First-principles data

Ni4Zr2HfSb4 [I-42m] | r2SCAN shifted to the HSE06 gap | refractive index n (λ → ∞) 4.09 | high-frequency dielectric constant ε∞ 16.7 | optical constant n at 589 nm 5.32 | long-wavelength Δn 0.018 | birefringence at 589 nm 0.653 | E_onset (direct absorption, α = 1/μm) 1.46 eV